First-principles data

Q: What does DFT-PBEsol give for Ir$_{4}$Al [I4/m, #87]?
A: The lowest zone-center optical phonon frequency (negative if imaginary) is 129.2 1/cm.

Q: What does MS-B86bl give for a neutral Sr vacancy in Li$_{2}$SrAsH [Cmcm, #63] (40-atom simulation cell, with respect to the elemental phases) (remark: doubtful: it includes the strain energy of another functional's geometry)?
A: The E$_{form}$ is 3.4 eV.

Task: estimate the hybrid DFT (HSE06) result for a (1 1 0)-oriented surface of ScZrRuCo [P4mm, #99] (9.0-Å-thick slab).
Answer: net spin moment 0.2 μB per atom

Q: What does optPBE-vdW give for a (100)-oriented slab of Ba$_{2}$TaAs$_{3}$ (~13 Å thick, indexed on the ordered crystal's axes, outermost As replaced by P)?
A: The computed energy gap is 0.0 eV.

Q: What does SOGGA give for Ga on the Cd site in Y$_{2}$CdGe$_{2}$ [P4/mbm, #127] (1/6 substitution)?
A: The density of electronic states g(E) within roughly 0.4 eV on either side of the Fermi level is 0.308 states/eV per atom.

Q: What does r2SCAN+SOC give for the (110) surface of Pd2Au8Ag [C2/m] (7.8 Å film) (remark: doubtful: it includes the strain energy of another functional's geometry)?
A: The E$_{surf}$ is 1.3 J/m2.

Q: What does hybrid DFT (HSE06) give for a neutral Mo vacancy (site 3 of 3) in TiMo$_{7}$ [R$\bar{3}$m, #166] (32 atoms per supercell)?
A: The density of electronic states g(E) within roughly 0.4 eV on either side of the Fermi level is 0.527 states/eV per atom.

Q: What does r2SCAN+SOC give for the (110) surface of CaYAuSn [F-43m] (7.8 Å film) (remark: doubtful: it includes the strain energy of another functional's geometry)?
A: The E$_{surf}$ is 0.7 J/m2.

Task: estimate the DFT-PBEsol result for a (1 1 0)-oriented surface of Sr$_{2}$CaMg$_{3}$ [P4/mmm, #123] (8.6-Å-thick slab).
Answer: E$_{surf}$ 0.6 J/m2

Task: estimate the DFT-PBEsol result for a neutral Ga vacancy (9-fold site) in La$_{2}$ZnGa$_{2}$ [C2/m, #12] (30 atoms per supercell).
Answer: density of electronic states g(E) within roughly 0.4 eV on either side of the Fermi level 0.751 states/eV per atom

Q: What does DFT-PBEsol give for a (1 0 0)-oriented surface of YMnFeSi$_{2}$ [I$\bar{4}$m2, #119] (3.8-Å-thick slab)?
A: The net spin moment is 0.9 μB per atom.

Q: What does DFT (r2SCAN) give for a (1 0 0)-oriented surface of YTiNbIr$_{2}$ [I$\bar{4}$m2, #119] (4.3-Å-thick slab)?
A: The density of electronic states g(E) within roughly 0.2 eV on either side of the Fermi level is 0.805 states/eV per atom.

Q: What does DFT-PBEsol give for VAlO$_{3}$ [P2$_{1}$/m, #11] (remark: not the ground state)?
A: The mean atomic volume is 11 Å³ per atom.

Q: What does vdW-DF-C09 give for As on the Al site in gamma TiAl (dopant: As, 4.17%)?
A: The density of electronic states g(E) within roughly 0.4 eV on either side of the Fermi level is 0.861 states/eV per atom.

Q: What does DFT (r2SCAN) give for a (10$\bar{1}$0)-oriented surface of Ti$_{3}$Ru$_{2}$Sn$_{3}$ [P$\bar{6}$2m, #189] (12.6-Å-thick slab)?
A: The E$_{vac}$ − E$_{F}$ is 4.2 eV.

Q: What does DFT (r2SCAN) give for Zr$_{5}$AlPb$_{2}$ [C2/c, #15]?
A: The unit-cell edge length a is 12.62 Å, the b is 11.32 Å and the lattice parameter c is 5.582 Å.

Q: What does DFT (r2SCAN) give for Bi on the In site in inverse perovskite Ti$_{3}$InN (1/8 substitution) (remark: doubtful: the moment doesn't fit the electron count, so bands are partly filled on this k-mesh)?
A: The net magnetic moment of the simulation cell (spin only) is 1.436 Bohr magnetons and the largest local spin magnetic moment μ$_{spin}$ is 0.521 Bohr magnetons.

Task: estimate the DFT-PBEsol result for the (11-20) surface of Ti2CAs [R-3m] (9.5 Å film).
Answer: E$_{vac}$ − E$_{F}$ 4.3 eV

Q: What does DFT-PBEsol give for Tl on the Cd site in MgCdHg$_{2}$S$_{4}$ [I$\bar{4}$2m, #121] (1/8 substitution) (remark: doubtful: the moment doesn't fit the electron count, so bands are partly filled on this k-mesh)?
A: The net magnetic moment of the simulation cell (spin only) is 0.750 Bohr magnetons and the largest local spin magnetic moment μ$_{spin}$ is 0.132 Bohr magnetons.

Task: estimate the DFT-PBEsol result for a (001)-oriented slab of Y$_{3}$AlSe$_{2}$ (with a thickness of about 13 Å, orientation given in the ordered crystal's own axes).
Answer: density of electronic states g(E) within roughly 0.2 eV on either side of the Fermi level 0.240 states/eV per atom

Task: estimate the HSE12s result for a (0 0 1)-oriented surface of SrPd$_{4}$Si$_{2}$ [P4$_{2}$/mnm, #136] (5.6-Å-thick slab).
Answer: density of electronic states g(E) within roughly 0.2 eV on either side of the Fermi level 0.320 states/eV per atom

Q: What does BEEF-vdW give for a (10$\bar{1}$0)-oriented surface of Pd$_{3}$Au$_{3}$Ag [P6$_{3}$/m, #176] (12.9-Å-thick slab) (remark: doubtful: it includes the strain energy of another functional's geometry)?
A: The E$_{surf}$ is 1.1 J/m2.

Task: estimate the DFT-PBEsol result for the (110) surface of TiTa2NbC4 [P4/mmm] (6.6 Å film) (remark: doubtful).
Answer: density of electronic states g(E) within roughly 0.2 eV on either side of the Fermi level 0.264 states/eV per atom

Q: What does DFT-PBEsol give for a (1 0 0)-oriented surface of Zr$_{3}$CP [Cmcm, #63] (5.2-Å-thick slab)?
A: The E$_{surf}$ is 2.6 J/m2.